Computed values

An H atom (neighbours Ga at 1.62 Å (which has 5 O), In at 1.81 Å (4 O); nearest O at 2.25 and 2.32 Å) at an O vacancy holding one H (charge -1; as H on metal; the missing O was bonded to 3 In and 1 Ga; nearest metals In at 1.6 Å, In at 1.8 Å, In at 2.2 Å, Zn at 3.5 Å and Ga at 3.6 Å) in amorphous form of InGaZnO$_{4}$ was studied in LAK on r²SCAN geometries (remark: such values missed their lab check, which had only other elements; a learned potential made the glass; metals trap two of the electrons, and in HSE06 such forms are almost never as stable as charge +1), where its nuclear quadrupole coupling constant C_Q of ²H equals 0.105 MHz and its η (EFG) equals 0.15.